Calculated properties

first transition state in the aqueous cleavage of the Si-Si bond of SiH3-SiH3 (a cluster model of silicon) by OH⁻, no further explicit waters, etchant at 1 mol/L, associative path; at this point: Si-O forms by ωB97M-V/SMD//B3LYP-D4 (remark: the vibrations don't confirm a saddle) -> WBI of the Si–Si bond to the leaving group 1.01, intrinsic atomic orbital partial charge on the central silicon atom 0.41 e, net atomic charge of the leaving Si from IAO population analysis 0.40 e, Wiberg index of the developing Si···O bond 0.07
gas-phase dissociative ionization e⁻ + ZrH(NHMe)3 → ZrH(NHMe)2 + NHMe⁺ (rearranged) + 2 e⁻ by CCSD(T)//ωB97X-D3(BJ) (remark: not checked against measurements) -> reaction threshold energy from thermochemistry at 0 K 10.16 eV
amorphous In-Ga oxide (In:Ga = 1:5), mean spectrum of 8 random O atoms, defect-free, quenched sample 1, 1 eV broadening, energy scale calibrated to ZnO's measured peak by r2SCAN with a full core hole (remark: not checked against measurements; a learned potential made the glass) -> cross section at the 1st of 2 maxima in the O K-edge NEXAFS spectrum 1.14 Mb, O K-edge XANES peak height (absolute cross section, 2nd of 2 peaks) 0.73 Mb
Be-doped antipolar orthorhombic Pbca Hf$_{0.5}$Zr$_{0.5}$O$_{2}$ with 3.12% Be on the cation sites and 1.56% charge-compensating O vacancies on the O sites, epitaxially strained to the (111) plane of the polar phase at +2% biaxial strain, in its own lowest-energy orientation, single Zr$_{16}$Hf$_{15}$BeO$_{63}$ SQS by PBEsol (remark: not checked against measurements) -> energy difference from the polar Pca2_1 film, E − E$_{film}$(Pca2_1) 10.6 meV per formula unit
P21/c monoclinic phase of Hf$_{0.25}$Zr$_{0.75}$O$_{2}$ with Al dopants at 6.25% of cation sites and charge-neutralizing O vacancies at 1.56% of sites, zero pressure, one Zr$_{23}$Hf$_{7}$Al$_{2}$O$_{63}$ SQS by HSE06 on r2SCAN+rVV10 geometries (remark: not checked against measurements) -> offset of the highest occupied level from that of the polar Pca2_1 phase, aligned at the anions 0.05 eV, lowest unoccupied level relative to that of the polar Pca21 phase, aligned at the anions 0.15 eV
RhSi (space group P213), B20 structure, in tension along [110], other stresses relaxed by r2SCAN -> volume change at 11.1% tensile strain 4.3 %, volume change at 11.5% tensile strain 4.9 %, volume change at 12.5% tensile strain 4.7 %, volume change at 12.8% tensile strain 4.6 %, volume change at 13.1% tensile strain 4.7 %, volume change at 13.8% tensile strain 4.6 %
(111) face of bare iridium, ordered monolayer of the phosphonic acid C12H11O3P (R-PO(OH)2 → RPO3H* + ½ H2, R = biphenyl-4-yl), 5.24 molecules/nm², 2 per cell by rev-vdW-DF2 -> avg. no. of bonds to substrate 3 per molecule, mean bond length between adsorbate O and surface Ir 2.28 Å
(001)-oriented polar orthorhombic Hf$_{0.5}$Zr$_{0.5}$O$_{2}$ (space group Pca2_1) between short-circuited titanium-terminated TiN(111) electrodes, 8 cation planes thick, ordered alloy, rock-salt TiN strained to fit the film, abrupt single-domain model, polarization counted from cubic fluorite, with W in place of all the outermost cations and 1 O added for each outermost cation at its top interface, at the top electrode by spin-polarized r2SCAN+rVV10 on geometries relaxed without spin (remark: the same calculation in r2SCAN+rVV10 missed its lab check; sensitive to spin; includes any change in the interface's bonding) -> change in the interfacial barrier E$_{C}$ − E$_{F}$ on ferroelectric switching (P away from minus toward the electrode) -0.11 eV
amorphous oxide of Ga and Zn in the atomic ratio 5:1, O atom (bonded to 2 Ga and 1 Zn; 2.48 Å from the defect) at interstitial H (charge -1; as H on metal; nearest metals Ga at 1.6 Å, Ga at 2.1 Å, Ga at 2.5 Å, Ga at 3.0 Å and Ga at 3.7 Å) by r2SCAN (remark: not checked against measurements; a learned potential made the glass; usually not the lowest form at this charge; includes a lasting rearrangement of the glass; without the cell's charged background, about 0.2 eV higher per unit of positive charge; with the core hole its sign may differ) -> initial-state ΔBE(O 1s) vs. the O mean in the defect-free film -0.50 eV, initial-state oxygen 1s core-electron binding energy minus that of the same atom without the defect 0.18 eV
α-cristobalite SiO$_{2}$(101) surface with 4.9 single silanol groups/nm², reaction O-WF5* + iPrOH → O-WF4(OiPr)* + HF (co-reactant's ligand exchange; following O-H* + WF6 → O-WF5* + HF; the grafted W is bonded to one O of the surface), slab area 1.63 nm² per cell by HSE06-D3(BJ)//r2SCAN+rVV10 (remark: not checked against measurements) -> pre-reaction adsorption energy (negative = energetically favorable) -0.95 eV, reaction energy with reactants and products at infinite separation -0.43 eV, reaction energy from separated reactants to separated products at the most favorable site found -0.51 eV, ΔE (separated reactants → adsorbed products, before desorption) -0.66 eV, E$_{des}$ of the gas-phase product 0.23 eV
clean wurtzite ZnO(10-10), ordered monolayer of the thiol C11H22S (R-SH → RS* + H*, R = undec-10-enyl, H* on a surface anion), 2.98 molecules/nm², 1 per cell by r2SCAN+rVV10 on rev-vdW-DF2 geometries (remark: this kind of calculation missed its lab check; such changes were mostly too negative) -> vacuum level shift ΔE$_{vac}$ on coating, excluding band bending -0.98 eV
TaN (tantalum nitride) (space group No. 189), Si on the Ta site, most stable of the symmetry-inequivalent sites by r2SCAN -> Si Bader charge 1.92 e, μ(Si) 0 Bohr magnetons, relaxation volume ΔV$_{rel}$ -3.0 Å3, minimum Si-N distance 1.84 Å